Calculated properties

Q: What does r²SCAN on HSE06 geometries give for N on O's site next to interstitial Cu in α-Al2O3 in R-3c (charge +3, spin 3/2, about C1 symmetry, nucleus: O with 4 Al at 1.90 to 2.09 Å and 1 Cu at 1.98 Å, 3.9 Å from the atom with the most spin)?
A: The quadrupole coupling eQVzz/h of ¹⁷O is 2.31 MHz and the net spin on the atom (in its Voronoi cell) is 0.083 electrons.

Q: What does HSE06 give for N on O's site next to Zr on Hf's site in monoclinic HfO2 in P21/c (charge 0, spin 1/2, on the O site with 3 Hf at a mean 2.08 Å, about C1 symmetry, nucleus: O with 3 Hf at 2.05 to 2.13 Å, 2.79 Å from the atom with the most spin) (remark: this charge is never the stable one; the sign means little, as η is near 1)?
A: The quadrupole coupling eQVzz/h of ¹⁷O is -0.60 MHz and the field-gradient asymmetry η is 0.90.